Calculated properties

formula & symmetry & system & functional & substitution energy [eV] \\
\hline
CoNi3GeSi3 & Pmm2 & point defect Ag_Ni (10-fold site), 1 in 12 & r2SCAN+rVV10 & 2.3 \\